First-principles data

compound; case; functional; remark; initial-state Zn 1s core-level binding energy shift relative to the Zn average in the defect-free film [eV]; initial-state Zn 1s core-level shift (CLS) from the same atom's binding energy in the pristine structure [eV]
amorphous ternary oxide containing indium and zinc in a mole ratio of 1 to 5; "Zn atom (bonded to 4 O; 3.66 Å from the defect) at an O vacancy holding two H (charge 0; as two H on metals; the missing O was bonded to 4 Zn; nearest metals Zn at 1.9 Å, Zn at 1.9 Å, Zn at 2.3 Å, Zn at 2.4 Å and Zn at 3.1 Å)"; r2SCAN meta-GGA; "not checked against measurements; a learned potential made the glass; with the core hole its sign may differ"; 0.12; 0.17